Calculations on tetragonal CaAg8 [I4/mmm] with DFT-r2SCAN yield a real part of the dielectric function at 633 nm of -16 and an absorptive part ε_2 of the complex permittivity for 633 nm light of 6.1. With DFT-r2SCAN, we obtain for hexagonal CaAu6Zn6 [P6/mmm] a distance between nearest zinc atoms of 2.66 angstrom, a closest Au–Zn contact distance of 2.69 angstrom and a closest Ca–Au contact distance of 3.01 angstrom. Calculations on triclinic CuAsBrCl6 [P1] with r2SCAN+U+rVV10 yield an average net Bader charge per Cu atom of 0.98 e, an average net Bader charge per As atom of 1.38 e, an average net Bader charge per Br atom of 0.22 e and an average net Bader charge per Cl atom of -0.43 e. Calculations on rhombohedral Ba4N12Te [R-3] with DFT-r2SCAN yield an elastic stiffness C11 of 47.1 GPa, an elastic stiffness C12 of 14.3 GPa, an elastic stiffness C13 of 24.0 GPa, an elastic stiffness C33 of 78.5 GPa, an elastic stiffness C44 of 22.2 GPa and an elastic stiffness C14 of 2.8 GPa. Calculations on tetragonal HfPd5In2 [I4/mmm] with DFT-r2SCAN yield a closest Pd–In contact distance of 2.79 angstrom, a closest Hf–Pd contact distance of 2.81 angstrom and a distance between nearest palladium atoms of 2.81 angstrom. With DFT-r2SCAN, we obtain for Y2CuS4 [P21/m] an average volume of yttrium atoms by Bader partitioning of 14.4 Å3, an average volume of copper atoms by Bader partitioning of 11.7 Å3 and an average volume of sulfur atoms by Bader partitioning of 24.2 Å3. With DFT-r2SCAN, we obtain for orthorhombic Fe2Rh5Sn [Pbam] a Fe local moment of 3.43 μ_B and a Sn local moment of -0.04 μ_B. Calculations on monoclinic Cs2AcScSe4 [P2/m] with r2SCAN+rVV10 yield an enthalpy of formation of -1.9 eV/atom. With r2SCAN+rVV10, we obtain for La5AsSe4 [I4/mmm] a worst-axis resistivity scaling figure of merit ρ_0 × λ of 21.1 ×10⁻¹⁶ Ω m². With DFT-r2SCAN, we obtain for tetragonal CFTS [I-42m] a principal EFG component V_zz at the Cu site of -0.69 ×10²¹ V/m², an EFG asymmetry parameter η at the Cu site of 0.08, a size of the Cu NMR quadrupolar coupling C_Q of 3.66 MHz, a highest ν_NQR(Cu) of 1.83 MHz, a principal EFG component V_zz at the Fe site of -12.8 ×10²¹ V/m² and an EFG asymmetry parameter η at the Fe site of 0.02. Calculations on tetragonal Sc5Mg2NiPd2 [P4/mbm] with DFT-r2SCAN yield a principal EFG component V_zz at the Mg site of -0.41 ×10²¹ V/m², an EFG asymmetry parameter η at the Mg site of 0.06, a size of the Mg NMR quadrupolar coupling C_Q of 1.98 MHz, a highest ν_NQR(Mg) of 0.593 MHz, a principal EFG component V_zz at the Pd site of 6.58 ×10²¹ V/m² and an EFG asymmetry parameter η at the Pd site of 0.90. Calculations on monoclinic LiPaVO5 [C2/c] with DFT-r2SCAN yield a 2p orbital population per O atom (occupied states) of 4.7 and a centre of gravity of the occupied O 2p states with respect to the top of the valence band of -4.98 eV. With r2SCAN+rVV10, we obtain for monoclinic CrTeSe4 [C2/m] a slope of ln(magnetic moment) vs. ln(volume) of 0.40 and a bulk modulus of 24.6 GPa. Calculations on orthorhombic SmGaSb2 [C222_1] with r2SCAN+rVV10 yield a DOS at E_F of 0.20 per eV per atom. Calculations on tetragonal Pd9Au2Bi [P4/mmm] with DFT-r2SCAN yield a reflectivity at 450 nm of 58 %, a reflectivity at 550 nm of 62 %, a reflectivity at 633 nm of 65 % and a reflectivity at 650 nm of 66 %. Calculations on tetragonal Ir2MnAl [P4/mmm] with DFT-r2SCAN yield an Ir 5d partial density of states at the Fermi level per eV per Ir atom of 0.40, a Mn 3d partial density of states at the Fermi level per eV per Mn atom of 0.37 and an Al 3p partial density of states at the Fermi level per eV per Al atom of 0.049.